compound  functional  remark  segregation energy from its most stable site in bulk Ag (negative if bound) [eV]
C diffusion along the Σ17 (410)[001] symmetric tilt grain boundary in fcc Ag  DFT (PBEsol)  the same calculation in r2SCAN missed its lab check  -0.69